First-principles data

MgFe6Ge4, (0001) film, about 13 Å thick (on the ordered crystal's own axes), with Si for the outermost Ge by DFT-r2SCAN -> electronic DOS in a window of about ±0.2 eV centered on the Fermi energy 0.492 states/eV per atom, spin polarisation near the Fermi level -7.17 %, largest atomic spin magnetic moment 2.569 μB
Co4ZnGa3(10-10) surface (R-3m, no. 166), film thickness 4.6 Å by DFT-HSE06 -> electronic DOS in a window of about ±0.2 eV centered on the Fermi energy 0.251 states/eV per atom, spin polarisation near the Fermi level 44.02 %, largest atomic spin magnetic moment 2.033 μB
RhCo2Ni (P4mm), (110) surface, 7.2 Å film by DFT-r2SCAN -> electronic DOS in a window of about ±0.2 eV centered on the Fermi energy 1.008 states/eV per atom, spin polarisation near the Fermi level -73.06 %, largest atomic spin magnetic moment 2.163 μB
Ag2Al(001) surface (C2/c, no. 15), film thickness 11.5 Å by r2SCAN+SOC -> electronic DOS in a window of about ±0.2 eV centered on the Fermi energy 0.283 states/eV per atom
CaRhSi(100) surface (P4/nmm, no. 129), film thickness 6.1 Å by DFT-r2SCAN (remark: doubtful) -> electronic DOS in a window of about ±0.2 eV centered on the Fermi energy 0.647 states/eV per atom
ZrTiAs2(11-20) surface (R3m, no. 160), film thickness 5.5 Å by DFT-r2SCAN -> electronic DOS in a window of about ±0.2 eV centered on the Fermi energy 0.581 states/eV per atom
Mg4Ag5Zn (P4/mmm, no. 123) by vdW-DF-cx -> electronic DOS in a window of about ±0.2 eV centered on the Fermi energy 0.258 states/eV per atom
BaPd2Ag4(100) surface (I4/mmm, no. 139), film thickness 10.5 Å by DFT-r2SCAN -> electronic DOS in a window of about ±0.2 eV centered on the Fermi energy 0.325 states/eV per atom
ZrNi5B2 (Immm) by vdW-DF3-opt2 -> electronic DOS in a window of about ±0.2 eV centered on the Fermi energy 0.429 states/eV per atom
Sc2SiSe (Cmcm, no. 63) by DFT-HSE06 -> electronic DOS in a window of about ±0.2 eV centered on the Fermi energy 0.358 states/eV per atom
Sc4Pd2Ag, film with its surfaces parallel to the (0001) planes, film thickness ~15 Å, plane indexed on the ordered lattice, Zr replacing the outermost Sc atoms by DFT-PBEsol -> electronic DOS in a window of about ±0.2 eV centered on the Fermi energy 1.110 states/eV per atom
Ti2TaMo6(001) surface (C2/m, no. 12), film thickness 8.2 Å by DFT-r2SCAN -> electronic DOS in a window of about ±0.2 eV centered on the Fermi energy 0.962 states/eV per atom
Y3AuAl3Ge2(10-10) surface (P-62m, no. 189), film thickness 18.1 Å by DFT-r2SCAN -> electronic DOS in a window of about ±0.2 eV centered on the Fermi energy 0.422 states/eV per atom
Ni6Ga8Al (R-3), (10-11) surface, 11.1 Å film by TASK -> electronic DOS in a window of about ±0.2 eV centered on the Fermi energy 0.378 states/eV per atom
SrMg2Rh2(100) surface (P4/mbm, no. 127), film thickness 3.9 Å by DFT (LDA) -> electronic DOS in a window of about ±0.2 eV centered on the Fermi energy 0.385 states/eV per atom
Ta5Rh4Pd (P4/mmm), (101) surface, 5.6 Å film by DFT-r2SCAN (remark: doubtful) -> electronic DOS in a window of about ±0.2 eV centered on the Fermi energy 0.936 states/eV per atom